DFT results

Compound; Case; Functional; Remark; Stable charge across the gap of Si [e]
near-interface B_Si–H complex in SiO2/Si(001) model 2; in the amorphous SiO2, 0.6 Å away from interface 1; HISS; "one site in one model; shallow levels aren't counted"; 0.00
interstitial Si near the interface of HfO2/SiO2 on Si(001); 1.7 Å into the amorphous SiO2 from interface 2, the first interface of SiO2 with HfO2, bonded to 2 O at charge +2, bonded to 3 O + 1 Si at charge 0; r2SCAN; "one site in one model; shallow levels aren't counted; includes a wider rearrangement of the stack"; 2
an O vacancy near the interface of Si2N2O on Si(001); 0.3 Å into the amorphous Si2N2O from interface 1, at a site bonded to 2 Si; r2SCAN; "one site in one model; shallow levels aren't counted; includes a wider rearrangement of the stack"; 0.00
O interstitial near the Si(001) interface with Si4O5N2; 2.3 Å into the Si from interface 1, bonded to 2 Si at charge 0; HSE06; "one site in one model; shallow levels aren't counted"; 0.00
N vacancy close to the Si(111)/Si3N4 interface; distance to interface 1 = 0.8 Å, in a-Si3N4, Si coordination number 3; HSE06; "one site in one model; shallow levels aren't counted"; 1
O interstitial near the Si(001) interface with HfO2; 8.0 Å into the Si from interface 2, the lower (001) face of Si against HfO2, bonded to 2 Si at charge 0; r2SCAN; "one site in one model; shallow levels aren't counted"; 0.00